DFT results

[LAK on r²SCAN geometries] amorphous InGaZnO4 cooled from the melt at 3 K/ps, In atom (bonded to 6 O at 2.09 to 2.29 Å) (the higher in coupling of 2 such), non-defective cell, melt-quench realization 8 (remark: such values missed their lab check, which had only other elements; a learned potential made the glass): indium-115 quadrupolar coupling C_Q = 118 MHz